Simulation summary

r2SCAN meta-GGA gives Pd₂Ca₇Sr (space group Fm-3m) a magnetic moment per atom of 0.0 Bohr magnetons per atom.
r2SCAN meta-GGA gives Zn₂Cu₃Ca (space group Amm2) a magnetic moment per atom of 0.0 Bohr magnetons per atom.
r2SCAN+rVV10 predicts that SnSr₂S₄ (space group Ama2) has a magnetic moment per atom of 0.0 Bohr magnetons per atom.
r2SCAN+rVV10 predicts that HgZnGeTe4 (space group I-4) has a magnetic moment per atom of 0.0 Bohr magnetons per atom.